Compound; Symmetry; Method; Remark; Result
La2Mg4PdAu intermetallic; Amm2; r2SCAN; -; calculated bandgap 0.00 eV
As4HfNiPd3TiZr; Pm; r2SCAN; -; "number of electrons in occupied 3d states per Ni atom 8.9; barycentre of the filled part of the Ni 3d band referenced to the Fermi energy -2.10 eV; number of electrons in occupied 4d states per Pd atom 9.2; barycentre of the filled part of the Pd 4d band referenced to the Fermi energy -3.73 eV; number of electrons in occupied 4s states per As atom 1.6; barycentre of the filled part of the As 4s band referenced to the Fermi energy -12.07 eV"
Ac4AlTe3; Pm-3m; r²SCAN+rVV10; -; "L* value 63; CIELAB red-green coordinate a* 3; b* 9; C* (CIELAB color) 9"
SrH4P2O6; P-1; r²SCAN+rVV10; -; "valence-band density-of-states effective mass 12 m₀; valence-band effective DOS at 300 K 1.1e+21 cm⁻³; valence-band separation Ev1 − Ev2 0.00 eV"
cesium potassium sodium selenide (CsKNa2Se2); P4mm; r²SCAN+rVV10; -; formation energy from the elements -1.30 eV per atom
Li3PmSm2Te6; C2/m; r²SCAN+rVV10 shifted to the HSE06 gap; 4f levels left out; "calculated absorption threshold measured from the band-gap energy 1.27 eV; direct optical absorption onset E_onset at 10 μm⁻¹ 2.68 eV; α_dir(589 nm) 0.00 per μm; theoretical maximum power conversion efficiency of a 0.5 μm thick solar cell from direct absorption 4.6 %"
Am4O9S4Ti4; Cm; r2SCAN; -; "number of electrons in occupied 6d states per Am atom 1.2; barycentre of the filled part of the Am 6d band referenced to the Fermi energy -4.83 eV; number of electrons in occupied 5f states per Am atom 6.4; barycentre of the filled part of the Am 5f band referenced to the Fermi energy -0.80 eV; number of electrons in occupied 3d states per Ti atom 2.1; barycentre of the filled part of the Ti 3d band referenced to the Fermi energy -4.89 eV"
SrMg2Pd3 intermetallic; P6/mmm; r2SCAN; -; "spectral extent of optical hyperbolicity 0.00 eV; avg. Im ε_inter for λ from 800 to 2500 nm 23"
MoCr intermetallic; Pm-3m; r2SCAN; -; "ωp 6.48 eV; square root of the mean-square Fermi velocity 6.79 ×10⁵ m/s; electrical resistivity times electron MFP 8.39 ×10⁻¹⁶ Ω m²; transport spin polarization Pt -24 %"
CrPS3; Pnma; r²SCAN+rVV10; -; "44 component of the elastic stiffness tensor in Voigt notation 20.3 GPa; 55 component of the elastic stiffness tensor in Voigt notation 16.9 GPa; 66 component of the elastic stiffness tensor in Voigt notation 33.3 GPa"
lanthanum magnesium iridium arsenide (La2MgIr3As4); P-4m2; r2SCAN; -; "wavelength at the reflectance minimum 520 nm; reflectivity at the dip wavelength 35 %"
Y4Mg5Co2 intermetallic; P2/m; r2SCAN; -; 46 component of the elastic stiffness tensor in Voigt notation -5.2 GPa
Br7IV3; Cm; HSE06; -; calculated bandgap 1.21 eV
CuScSnSe3; P21/m; r2SCAN; -; "44 component of the elastic stiffness tensor in Voigt notation 10.7 GPa; 55 component of the elastic stiffness tensor in Voigt notation 31.1 GPa; 66 component of the elastic stiffness tensor in Voigt notation 26.5 GPa; 15 component of the elastic stiffness tensor in Voigt notation -5.1 GPa; 25 component of the elastic stiffness tensor in Voigt notation -1.9 GPa; 35 component of the elastic stiffness tensor in Voigt notation -3.9 GPa"
BaCu2InSe4; I-42m; r²SCAN+rVV10; -; formation energy from the elements -0.85 eV per atom
MnIr3; P63/mmc; r2SCAN; -; maximum local spin magnetic moment μ_spin within a sphere 3.32 μB